When unstrained Y2O3 (Ia-3) is measured, the band gap is 5.6 eV (approximate value). GW (G₀W₀@HSE06) gives monoclinic Y2O3 (C2/m) (+3% biaxial strain in the (010) plane) a computed minimum direct energy gap of 6.131 eV. r2SCAN meta-GGA predicts that monoclinic CaNb2S6 (C2/m, monoclinic) has a computed minimum direct energy gap of 1.348 eV. GGA-PBEsol predicts that Ba3ZnSe4 (R-3c) (-0.8% uniaxial strain along [0001]) has a computed minimum direct energy gap of 1.719 eV. M06-SX predicts that triclinic Hf3PtSe8 (P1, triclinic) (biaxial ε∥ = -3%, (001) plane) has a computed minimum direct energy gap of 1.240 eV. mBJ predicts that hexagonal TlPbGeO3F (P-6m2, hexagonal) has a computed minimum direct energy gap of 3.633 eV. evGW@r2SCAN gives monoclinic CdZrSi2O7 (C2, monoclinic) ([100] axis strained uniaxially by -3%) a computed minimum direct energy gap of 6.939 eV. DSH predicts that C5H12O4 (I-4) (at 2 GPa) has a computed minimum direct energy gap of 9.493 eV. In the lab, SnO2 (P42/mnm) shows a band gap of 3.7 eV (n-type). DD-r2SCANH gives SnO2 (Fd-3m) (-3.6% uniaxial strain along [110]) a computed minimum direct energy gap of 5.097 eV. r2SCAN+D3(BJ) gives rhombohedral SrB2PbO6 (R-3, rhombohedral) a computed minimum direct energy gap of 3.265 eV. B3LYP gives tetragonal CSe2 (P42/mnm, tetragonal) (under an applied pressure of 2 GPa) a computed minimum direct energy gap of 2.727 eV. GGA-PBEsol predicts that Cs2SnPbSe6 (P1) (+1% biaxial strain in the (001) plane) has a computed minimum direct energy gap of 0.460 eV. HSE06 hybrid DFT gives monoclinic SrGe2I6 (C2/m, monoclinic) (biaxial ε∥ = +2%, (001) plane) a computed minimum direct energy gap of 3.060 eV.